When Cs3Mg3BrCl8 [Cm] is calculated with revTPSS (remark: doubtful: it includes the strain energy of another functional's geometry), the enthalpy of mixing ΔH_mix from the R-3m end members CsMgCl3 and CsMgBr3 is 1.976 meV per atom.